Calculations on Er5Pt2Bi in I4/mcm, no. 140 with r2SCAN+rVV10 yield a B_0 of 76 GPa.
Calculations on Ba2GeTe2Se2 in P2_1/m, no. 11 with r2SCAN+rVV10 yield a B_0 of 30 GPa.
Calculations on NbNiGe in Pnma, no. 62 with r²SCAN yield a B_0 of 204 GPa.
With r2SCAN+rVV10, we obtain for BaCa2(CO3)2F2 in Cmcm, no. 63 a B_0 of 70 GPa.
Calculations on LiIn2AsSe2 in I-4m2, no. 119 with r2SCAN+rVV10 yield a B_0 of 42 GPa.
Calculations on Cu3Co9O16 in C222, no. 21 with r2SCAN+U yield a B_0 of 212 GPa.
With r²SCAN, we obtain for TbAuCd in P-62m, no. 189 a B_0 of 89 GPa.
Calculations on AgZn3GaS5 in P1, no. 1 with r²SCAN yield a B_0 of 74 GPa.